Simulation summary

- SrMg9Ag2 (space group P6/mmm), Pb dopant on an Ag site, 1 out of 12: r2SCAN (remark: doubtful) ΔE_sub 0.04 eV
- MgHf4InN2 (space group P-6m2), neutral Hf antisite on the In site, 32-atom simulation cell, with respect to the elemental phases: LDA (remark: doubtful: it includes the strain energy of another functional's geometry) defect formation enthalpy ΔHf 1.02 eV
- Na2AgAsS4 (space group I-4), (1 0 0)-oriented surface, 7.0 Å thick film: HSE06 surface energy per unit area 0.17 J m⁻²
- Ru2Co3Al5 (space group P4/mmm), (110) surface, 8.2 Å film: r²SCAN+rVV10 E_vac − EF 4.84 eV
- Ti2PdN (space group P63/mmc), (11-20) surface, 4.4 Å film: r2SCAN E_vac − EF 3.67 eV
- Cs2PtBi2 (space group Cmcm): PET-OMat-S (machine-learned potential) B0 14 GPa
- CaLaNi4Ge2 (space group P-6m2): PBEsol density of states within about 0.4 eV of the Fermi energy 0.639 states/eV per atom
- cobalt(III) selenide, (0001)-cut slab, roughly 10 angstroms thick: rVV10 (remark: doubtful: the cells may differ in a second way, such as a distortion that only some of them made, so their differences needn't come from the stated change) E_vac − EF 4.93 eV
- CdZn2Te3 (space group Imm2), (010) surface, 6.6 Å film: vdW-DF2 electron affinity (EA) 4.15 eV
- Fe5CoNi4 (space group P4/mmm), (1 1 0)-oriented surface, 7.0 Å thick film: HSE12s calculated VBM–CBM gap 0.00 eV
- Cd6SSe3Te2 (space group Cm), neutral Te vacancy (site 2 of 2), 24-atom cell, from the pure elements: r2SCAN defect formation enthalpy ΔHf 2.70 eV
- Ba2AuSi (space group R3m), (11-20)-oriented surface, 8.9 Å thick film: r²SCAN+SOC (remark: doubtful: it includes the strain energy of another functional's geometry) surface energy per unit area 0.54 J m⁻²
- Ba2ScAsO6 (space group Fm-3m), P dopant on an As site, 1 out of 4: SCAN+rVV10 (remark: doubtful: it includes the strain energy of another functional's geometry) ΔE_sub -1.69 eV
- GaAl2N3, (010)-cut slab, around 14 Å thick, {110} surface in the parent cubic setting, substitutional Sc on the outermost Al sites: HSE06 ionization potential 4.86 eV
- MgAg2Cu (space group I4/mmm), (1 0 0)-oriented surface, 10.0 Å thick film: TM (remark: doubtful: it includes the strain energy of another functional's geometry) surface energy per unit area 1.36 J m⁻²
- Y2CSe (space group P6_3/mmc), Cl dopant on a Se site, 1 out of 8: r2SCAN ΔE_sub -0.27 eV